Simulation summary

At the PBE0-D3(BJ) level, gaseous NbF4(NCO) shows a shortest centre–ligand Nb–F bond length of 1.838 Å, a longest Nb–F distance from central atom to ligand of 1.866 Å, a Nb-N bond distance, center to ligand of 1.930 Å, an IAO atomic charge at the Nb center of 2.10 e and an atoms-in-molecules (AIM) charge of the central Nb atom of 3.06 e.

According to PBE0-D3(BJ), gaseous NbF5(NMe3) has a shortest centre–ligand Nb–F bond length of 1.844 Å, a longest Nb–F distance from central atom to ligand of 1.870 Å, a Nb-N bond distance, center to ligand of 2.401 Å, an IAO atomic charge at the Nb center of 2.15 e and an atoms-in-molecules (AIM) charge of the central Nb atom of 3.12 e.

At the PBE0-D3(BJ) level, gaseous NbF5(OH2) shows a shortest centre–ligand Nb–F bond length of 1.831 Å, a longest Nb–F distance from central atom to ligand of 1.875 Å, a Nb-O bond distance, center to ligand of 2.292 Å, an IAO atomic charge at the Nb center of 2.17 e and an atoms-in-molecules (AIM) charge of the central Nb atom of 3.15 e.

According to PBE0-D3(BJ), gaseous NbF5(NCMe) (NCMe: acetonitrile) has a shortest centre–ligand Nb–F bond length of 1.834 Å, a longest Nb–F distance from central atom to ligand of 1.868 Å, a Nb-N bond distance, center to ligand of 2.326 Å, an IAO atomic charge at the Nb center of 2.15 e and an atoms-in-molecules (AIM) charge of the central Nb atom of 3.15 e.

At the ωB97X-D3(BJ) level, gaseous NbF5(AsH3)⁺ (doublet, in loosely held pieces, cation of: (arsine)pentafluoroniobium) shows a Nb-F distance (min.) of 1.817 Å and a distance between Nb and As of 4.329 Å.

At the ωB97X-D3(BJ) level, gaseous NbF5(CO)⁻ (doublet, anion of: carbonylpentafluoroniobium) shows a shortest Nb–F bond length (central atom to ligand) of 1.912 Å, a longest Nb–F distance from the central atom to a ligand of 1.965 Å, a distance between Nb and C of 2.254 Å, a smallest ∠(C–Nb–F) of 78 deg, a largest ∠C–Nb–F of 180 deg and a smallest F–Nb–F bond angle of 87 deg.

At the ωB97X-D3(BJ) level, gaseous NbF5(CO)⁺ (doublet, rearranged, cation of: carbonylpentafluoroniobium) shows a Nb-F distance (min.) of 1.788 Å and a distance between Nb and C of 3.516 Å.